Simulation summary

DFT-PBEsol predicts that BaRh2Zn in R3m has a DOS within ~0.2 eV of EF of 0.998 states/eV per atom, a mean magnitude of the group velocity on the Fermi surface of 2.002 10⁵ m/s, a shear modulus (VRH average) of 25.71 GPa, a Young's modulus (Voigt–Reuss–Hill average) of 69.28 GPa, a C11 of 191.2 GPa and a C12 of 88.23 GPa.

hybrid DFT (HSE06) gives Ag8Al(001) in I4/mmm (4.1 Å film) (remark: doubtful: the k-mesh, or the interpolation on it, may be too coarse) a DOS within ~0.2 eV of EF of 0.196 states/eV per atom.

r2SCAN+D3(BJ) gives In2Te3 in R-3c a DOS within ~0.2 eV of EF of 0.117 states/eV per atom.

DFT (r2SCAN) predicts that the (10-11) surface of TaNiSi in R-3m (6.6 Å film) has a DOS within ~0.2 eV of EF of 0.842 states/eV per atom.

DFT (r2SCAN) predicts that a (10-10) slab of Ni2InGa2 (about 11 Å thick (on the ordered crystal's own axes)) has a DOS within ~0.2 eV of EF of 0.432 states/eV per atom.

DFT (r2SCAN) gives Fe7Si(100) in I4/mmm (7.9 Å film) a DOS within ~0.2 eV of EF of 0.625 states/eV per atom, a spin polarization near the Fermi level of -43.75 % and a largest single-site spin moment (m_max) of 2.798 Bohr magnetons.

hybrid DFT (HSE06) predicts that a (110) slab of LaPt (about 13 Å thick) has a DOS within ~0.2 eV of EF of 0.476 states/eV per atom.

DFT (r2SCAN) gives W3CrB4(100) in Imm2 (4.6 Å film) a DOS within ~0.2 eV of EF of 0.539 states/eV per atom, a spin polarization near the Fermi level of -1.12 % and a largest single-site spin moment (m_max) of 2.852 Bohr magnetons.

BEEF-vdW gives Cu4As in I4/m a DOS within ~0.2 eV of EF of 0.290 states/eV per atom.

hybrid DFT (HSE06) gives the (100) surface of Nb2NiGe2 in C2/m (8.6 Å film) a DOS within ~0.2 eV of EF of 0.396 states/eV per atom.

hybrid DFT (HSE06) predicts that a (10-10) slab of Cu2Al (about 11 Å thick ({211} on the underlying cubic axes), with In for the outermost Al) has a DOS within ~0.2 eV of EF of 0.242 states/eV per atom.

mBEEF predicts that TiNb2Ga2 in P4/mbm has a DOS within ~0.2 eV of EF of 0.809 states/eV per atom.